O vacancy near the interface of orthorhombic HfO<sub>2</sub>(100) on amorphous SiO<sub>2</sub>, within orthorhombic-phase HfO<sub>2</sub> at a distance of 0.3 Å from interface 1 by HISS (remark: one site in one model; shallow levels aren't counted) -> stable charge with the Fermi level at the VBM of orthorhombic HfO2 2 e, stable charge with the Fermi level at the CBM of orthorhombic HfO2 -2 e